Within BEEF-vdW, Mo3Ti (Fm-3m, #225) is found to have a density of states N(E) averaged over approximately EF ± 0.2 eV of 0.831 states/eV per atom and a mean Fermi velocity ⟨vF⟩ of 5.516 10⁵ m/s.
La2SrTe2F4 (I4/mmm, #139) (uniaxial [001] strain of +2%, laterally clamped) was studied in HSE06, where its average nearest-neighbour interatomic distance equals 2.729 Å, its smallest first-neighbour distance of lanthanum equals 2.654 Å and its longest La bond length in the first coordination shell equals 2.654 Å.
HfMo3V2N6 (P3m1) was studied in PBEsol, where its density of states N(E) averaged over approximately EF ± 0.4 eV equals 0.431 states/eV per atom.
Within r²SCAN, Cs6H2ClF3 (Cm, #8) is found to have a θD from elastic constants of 148.9 K.
Within r²SCAN, Cu2Ag2EuBaGe4 (C222, #21) (remark: without LO-TO splitting) is found to have a highest phonon wavenumber at q = 0 (without LO–TO splitting) of 217 cm^-1.
Within OFR2, SnCuAg2 (P4/mmm, #123) is found to have a V/N of 16.9 Å³/atom.
Sc6Zr3SO2 (C2/m) (+2.25% shear strain between [001] and [010]) was studied in PBEsol, where its calculated E_gap equals 0.00 eV.
Fe3NiO6 (Cmmm, #65) was studied in vdW-DF (remark: not the ground state; doubtful: the cell isn't fully relaxed), where its V/N equals 10.0 Å³/atom.
Within MACE-MPA-0 (machine-learned potential), Ag4Mo (I4/m, #87) is found to have a V/N of 17.5 Å³/atom.
Within HSE06, GaIn3P3Sb (Amm2, #38) is found to have a CBM effective mass of 0.08 m_0.
ZnCo3Mn5Ta3 (P3m1, #156) was studied in LDA, where its density of states N(E) averaged over approximately EF ± 0.4 eV equals 1.192 states/eV per atom and its maximum atom-resolved spin moment equals 0.000 Bohr magnetons.
Within optB88-vdW, Co2Ga2Se5 (P-3m1) (at 3 GPa) is found to have a net magnetic moment μ of 0.22 μB/atom.
Within GLLB-SC, Mg2Cd8S6TeSe3 (Pm) (at 4 GPa) is found to have a CBM effective mass of 0.17 m_0.
CAsF5N2OTe2 (P21/c, #14) was studied in r²SCAN+rVV10, where its V/N equals 15.7 Å³/atom.
Within r²SCAN+rVV10, InScBrI3 (P1) is found to have a mass density of 4.375 g/cm^3, an average nearest-neighbour interatomic distance of 2.779 Å, a lattice parameter along the a axis of 5.849 Å, a b of 6.705 Å, a c lattice constant of 7.394 Å and an average nearest-neighbor distance at the 2-coordinate In site of 3.369 Å.
Within HSE06, AgCo5Al6 (Cmmm) (remark: doubtful) is found to have a V/N of 12.5 Å³/atom.